{"compound": "rhombohedral YIrH₆", "space_group": "R-3m", "method": "Meep, on r2SCAN with the gap of HSE06", "ER of the wire-grid polarizer (WGP) at 193 nm [dB]": 36.4, "193 nm transmittance as a wire-grid polarizer [%]": 26}
{"compound": "tetragonal CuNi₃O₄", "space_group": "I4/mcm", "method": "r2SCANh", "heat of formation [eV atom⁻¹]": -1.28}
{"compound": "orthorhombic CsNiO₂", "space_group": "Cmce", "method": "r2SCAN+U", "volume per atom [Å³ per atom]": 21.9}
{"compound": "tetragonal Mo₂Co", "space_group": "I4/mcm", "method": "r2SCAN meta-GGA", "shear modulus [GPa]": 117, "Young's modulus [GPa]": 305}